Simulation summary

Formula & Space group & Case & measured & Theory & Remark & Result \\
\hline
TaFeGe & P-62m, no. 189 & Al substitutional on Ge (Al_Ge) (next to 6 Fe and 3 Ta), 16.7% Al & - & HSE & doubtful: the cells may be in different spin or electronic states, so their differences needn't come from the stated change & density of electronic states g(E) within roughly 0.4 eV on either side of the Fermi level 0.454 states/eV per atom; total spin magnetic moment of the cell 15.82 Bohr magnetons \\
Ta5Ni8 & R-3m & (10-11) surface, 8.1 Å film & - & r2SCAN+rVV10 & - & surface energy 3.04 J/m² \\
AgNCO & R-3, no. 148 & P substitutional on N (P_N), 1 in 6 & - & GW (G₀W₀@r2SCAN) & - & calculated widest DOS gap near the Fermi level EF 2.619 eV; calculated E_gap (HOMO-LUMO) 2.619 eV \\
CoAl5 & I4/mcm, no. 140 & neutral Co self-interstitial (Co_i), 24-atom cell & - & r²SCAN & - & maximum host-atom displacement Δr_max 0.098 angstrom \\
Li2TeCl6 & P-31m, no. 162 & - & - & PBEsol+D3(BJ) & - & CBM effective mass 1.26 m_0 \\
Co2AgCu & R-3m, no. 166 & (11-20) facet, 6.5 Å film & - & GGA-PBEsol & - & net magnetization 0.86 Bohr magnetons per atom \\
Ag6Cu & R-3, no. 148 & neutral N interstitial (N_i), 28-atom cell & - & GGA-PBEsol & - & density of electronic states g(E) within roughly 0.4 eV on either side of the Fermi level 0.267 states/eV per atom \\
In2Al8N8SbAs & P-4, no. 81 & - & - & GGA-PBEsol & - & average volume per atom 13.6 Å3/atom \\
YAgW2O8 & C2/m, no. 12 & neutral Ag antisite on the W site (Ag_W) (4-fold site), 24-atom cell & - & RS-DDH & doubtful: the run may have ended in a false, metastable or unconverged electronic or spin state & calculated widest DOS gap near the Fermi level EF 2.169 eV; calculated E_gap (HOMO-LUMO) 0.000 eV \\
K3InBr4 & I4/mmm & neutral In vacancy, 32-atom cell & - & DD-PBE0 & - & calculated E_gap (HOMO-LUMO) 1.915 eV; total spin magnetic moment of the cell 1 Bohr magnetons; max. atomic spin moment ms 0.396 Bohr magnetons \\
RuGeSi & P4/nmm, no. 129 & (100) facet, 10.2 Å film & - & PET-OMAD-S (machine-learned potential) & - & surface energy 1.27 J/m² \\
Mo3N2 & R-3c, no. 167 & (10-11) facet, 4.2 Å film & - & GGA-PBEsol & - & work function φ 3.88 eV \\
CuF3 & Im-3, no. 204 & Cd substitutional on Cu (Cd_Cu), 1 in 8 & - & DFT-LDA & doubtful: it includes the strain energy of another functional's geometry & substitutional energy -0.87 eV \\
RhZnSb & F-43m, no. 216 & neutral Rh vacancy defect (Vac_Rh), 24-atom cell & - & r²SCAN & - & average outward relaxation of the first-neighbor shell around the defect -0.067 angstrom; maximum host-atom displacement Δr_max 0.072 angstrom \\
Sc4AsS3 & I4/mmm, no. 139 & neutral S vacancy defect (Vac_S) (site 1 of 2), 32-atom cell, from the pure elements & - & GGA-PBEsol & - & E_form 4.15 eV \\
Ti3Co2Cu & P-3m1, no. 164 & - & - & GGA-PBEsol & - & calculated energy band gap 0.00 eV \\
Pd6Au3In2Sb & Immm & (001) surface, 6.4 Å film & - & r²SCAN & - & density of electronic states g(E) within roughly 0.2 eV on either side of the Fermi level 0.470 states/eV per atom \\
Ca2Y2Au3 & R-3m, no. 166 & (10-11) facet, 8.5 Å film & - & SCAN+rVV10 & doubtful: it includes the strain energy of another functional's geometry & surface energy 0.96 J/m² \\
Sr2Pd6BSi & C2/m, no. 12 & neutral Sr vacancy defect (Vac_Sr), 30-atom cell, from the pure elements & - & BEEF-vdW & doubtful: it includes the strain energy of another functional's geometry & E_form 3.05 eV \\
InGa4As5 & Cm, no. 8 & (010) facet, 8.1 Å film & Ga0.8In0.2As (alloy, F-43m): band gap 1.13 eV (film, 300 K, direct; epitaxial single crystal on (100) GaAs, n = 1e17-1e18 cm-3, electroreflectance) & HSE & - & calculated energy band gap 1.66 eV \\
Zr2Ti3NbN6 & Pm, no. 6 & neutral Zr vacancy defect (Vac_Zr) (site 2 of 2), 24-atom cell, from the pure elements & - & GGA-PBEsol & - & E_form 3.52 eV \\
HfTa3V8 & P3m1, no. 156 & neutral Ta antisite on the vanadium site (Ta_V) (site 3 of 4), 36-atom cell & - & HSE & - & density of electronic states g(E) within roughly 0.4 eV on either side of the Fermi level 0.915 states/eV per atom \\
MgLaCuGa & F-43m, no. 216 & neutral La antisite on the Mg site (La_Mg), 32-atom cell, from the pure elements & - & GGA-PBEsol & doubtful & E_form 0.78 eV \\
HfNbAu & P4/nmm, no. 129 & (100) facet, 8.5 Å film & - & r²SCAN & doubtful: the average over energy may be far from the value at the Fermi level itself, and can even change the other way & density of electronic states g(E) within roughly 0.2 eV on either side of the Fermi level 0.787 states/eV per atom \\
L12 Ni3Ge & Pm-3m, no. 221 & (311) facet, 5.3 Å film & - & HSE & - & calculated energy band gap 0.00 eV \\
ZnN6 & C2, no. 5 & - & - & r2SCAN+D3(BJ)-ATM & - & calculated widest DOS gap near the Fermi level EF 4.246 eV; calculated E_gap (HOMO-LUMO) 4.246 eV \\
Nb3Se2 & I4/mmm, no. 139 & - & - & DFT-LDA & - & average volume per atom 18.5 Å3/atom \\
V4Mo5 & C2/m & - & - & vdW-DF2 & - & calculated energy band gap 0.00 eV \\
Sc5Rh6Ga & Immm, no. 71 & neutral Sc vacancy defect (Vac_Sc) (site 2 of 3), 24-atom cell, from the pure elements & - & GGA-PBEsol & - & E_form 3.57 eV \\
Ni7AgB4 & Amm2, no. 38 & far pair & - & CHGNet 0.3.0 (machine-learned potential) & - & pair interaction energy E_int (negative values indicate attraction) -0.189 eV \\
HfTiMnRh & P4mm, no. 99 & (110) facet, 4.4 Å film & - & r²SCAN & doubtful & net magnetization 0.47 Bohr magnetons per atom \\
BaSrAgSb & F-43m, no. 216 & neutral Sr antisite on the Sb site (Sr_Sb), 32-atom cell, from the pure elements & - & PBEsol+D3(BJ) & doubtful: it includes the strain energy of another functional's geometry & E_form 3.22 eV \\